{"compound": "amorphous Al2O3 with 7.2 OH per nm²", "system": "reaction O-H* + MoOCl4 → O-MoOCl3* + HCl at a full inhibitor layer of acetic acid (bound by AcOH + OH* → C2H3O2* + H2O; 5.4 per nm²), less one molecule per cell,, 1.11 nm² cell", "method": "rev-vdW-DF2//r²SCAN+rVV10", "remark": "not checked against measurements; a surface atom is drawn up, over an unknown barrier; an unconfirmed saddle; one patch of a glass that a learned potential made; the reference layer relaxed to a lower form; the slab has a lower form", "ETS − E(separated reactants) [eV]": 1.02, "activation barrier from the adsorbed state [eV]": 1.68, "change in transition-state energy due to the inhibitor (inhibited − uninhibited, most favorable site on each) [eV]": 2.01}
{"compound": "OH-terminated amorphous SiO2 (4.1 OH nm⁻²)", "system": "reaction O-H* + MoCl5 → O-MoCl4* + HCl at a full inhibitor layer of phenylphosphonic acid (bound by PhPO3H2 + OH* → PC6H6O3* + H2O; 3.4 per nm²), less one molecule per cell,, simulation cell cross-section 1.45 nm²", "method": "HSE06-D3(BJ)//r²SCAN+rVV10", "remark": "not checked against measurements; from a constrained structure, not a true saddle; one patch of a glass that a learned potential made; the slab has a lower form", "ETS − E(separated reactants) [eV]": 0.43, "activation barrier from the adsorbed state [eV]": 2.35, "change in transition-state energy due to the inhibitor (inhibited − uninhibited, most favorable site on each) [eV]": 0.94}
{"compound": "W(110) (clean surface)", "system": "reaction [C5H7O2]* + Mo(NMe2)4 → NMe2* + [C5H7O2]Mo(NMe2)3* (Mo(NMe2)4 = tetrakis(dimethylamido)molybdenum) at a full inhibitor layer of acetylacetone (enol) (bound by Hacac → C5H7O2* + ½ H2; 2.7 per nm²), less one molecule per cell,, simulation cell cross-section 1.48 nm²", "method": "rev-vdW-DF2//r²SCAN+rVV10", "remark": "not checked against measurements; from a constrained structure, not a true saddle", "ETS − E(separated reactants) [eV]": 1.61}
{"compound": "NH2/NH-terminated amorphous Si3N4 (4.3 NH2/nm², 4.3 NH/nm²)", "system": "reaction N-H* + MoO2Cl2 → N-MoO2Cl* + HCl at a full inhibitor layer of HCOOH (bound by HCOOH + NH2* → CHO2* + NH3; 4.3 per nm²), simulation cell cross-section 1.16 nm²", "method": "optB88-vdW//r²SCAN+rVV10", "remark": "not checked against measurements; an unconfirmed saddle; its edge-sharing tetrahedra may be unusually reactive; one patch of a glass that a learned potential made; the slab has a lower form", "ETS − E(separated reactants) [eV]": 0.19, "activation barrier from the adsorbed state [eV]": 1.14}
{"compound": "clean, unfunctionalized surface of amorphous HfO2", "system": "reaction Hf(NEtMe)4 → Hf(NEtMe)3* + NEtMe* (Hf(NEtMe)4 = tetrakis(ethylmethylamido)hafnium), simulation cell cross-section 1.19 nm²", "method": "optB88-vdW//r²SCAN+rVV10", "remark": "r2SCAN+rVV10 missed its lab check on barriers; crowded by its periodic images; one patch of a glass that a learned potential made", "ETS − E(separated reactants) [eV]": -3.22}
{"compound": "Mo(110) (clean surface)", "system": "reaction [C5H14NSi]* + GaMe3 → Me* + [C5H14NSi]GaMe2* (GaMe3 = trimethylgallium) at a full inhibitor layer of (dimethylamino)trimethylsilane (bound by SiMe3(NMe2) → SiC5H14N* + ½ H2; 2.0 per nm²), simulation cell cross-section 1.54 nm²", "method": "r²SCAN+rVV10", "remark": "not checked against measurements; from a constrained structure, not a true saddle", "ETS − E(separated reactants) [eV]": 0.33, "activation barrier from the adsorbed state [eV]": 0.78}
{"compound": "Ru(0001) (clean surface)", "system": "reaction MoO2Cl2 → MoO2Cl2* (between the inhibitors) at a full inhibitor layer of (dimethylamino)trimethylsilane (bound by SiMe3(NMe2) → SiC5H14N* + ½ H2; 1.9 per nm²), simulation cell cross-section 1.57 nm²", "method": "r²SCAN+rVV10", "remark": "not checked against measurements; a lower path may exist; the inhibitors move aside, over an unknown barrier; the top may be a constrained point on the way into the layer", "ETS − E(separated reactants) [eV]": -0.75, "activation barrier from the adsorbed state [eV]": 0.57}
{"compound": "bare TiN(100)", "system": "reaction Ru(EtCp)2 → C14H17Ru* + H* (by C-H scission, on the surface's metal atoms; Ru(EtCp)2 = bis(ethylcyclopentadienyl)ruthenium) at a full inhibitor layer of hexamethyldisilazane (bound by SiMe3(NHSiMe3) → Si2C6H18N* + ½ H2; 1.7 per nm²), less one molecule per cell,, 1.78 nm² cell", "method": "rev-vdW-DF2//r²SCAN+rVV10", "remark": "not checked against measurements; from a constrained structure, not a true saddle", "ETS − E(separated reactants) [eV]": -0.03, "activation barrier from the adsorbed state [eV]": 1.13, "change in transition-state energy due to the inhibitor (inhibited − uninhibited, most favorable site on each) [eV]": -0.52}
{"compound": "amorphous phase of Si4O5N2", "system": "reaction Si-O + NH3 → Si-NH2 + H-O of one molecule with one Si-O bond, at a typical Si–O–Si linkage of 124°, breaking bond 1.62 Å, target Si bonded to 3 O and 1 N, leaving O to 2 Si", "method": "r²SCAN+rVV10", "remark": "barely checked against measurements; a learned potential made the glass; probably about 0.2 eV too low, to judge by coupled cluster on molecules; the attacked bond doesn't fully break", "barrier height ΔE‡ relative to the infinitely separated molecule and glass [eV]": 2.22, "activation energy relative to the molecule's lowest-energy state next to the bond [eV]": 2.50}
{"compound": "Cu(111) (clean surface)", "system": "reaction HfCl4 → HfCl3* + Cl* at a full inhibitor layer of butylphosphonic acid (bound by BuPO3H2 → PC4H10O3* + ½ H2; 5.4 per nm²), simulation cell cross-section 1.48 nm²", "method": "rev-vdW-DF2//r²SCAN+rVV10", "remark": "not checked against measurements; the inhibitors move aside, over an unknown barrier; the top may be a constrained point on the way into the layer", "ETS − E(separated reactants) [eV]": 3.13, "change in transition-state energy due to the inhibitor (inhibited − uninhibited, most favorable site on each) [eV]": 3.77}
{"compound": "amorphous SiBCN with 8% H (modelled as Si28B24N54C8H10)", "system": "reaction B-C + H2O → B-OH + H-C of one molecule with one B-C bond, at one 1.6 Å bond picked as typical, with the attacked B bonded to 2 N and 1 C, and the leaving C to 4 B at angles of 108°, 118° and 119° to the bond", "method": "r²SCAN+rVV10", "remark": "barely checked against measurements; the glass is a bond-switching model; this glass's gap and easiest reactions may be those of defects; probably about 0.2 eV too low, to judge by coupled cluster on molecules", "barrier height ΔE‡ relative to the infinitely separated molecule and glass [eV]": 1.11, "activation energy relative to the molecule's lowest-energy state next to the bond [eV]": 1.68}